* ZrMo2WTe8 (Pm): r2SCAN+SOC (remark: doubtful: it includes the strain energy of another functional's geometry) enthalpy of mixing ΔH_mix from the Pm end members ZrMo3Te8 and ZrW3Te8 -1.511 meV per atom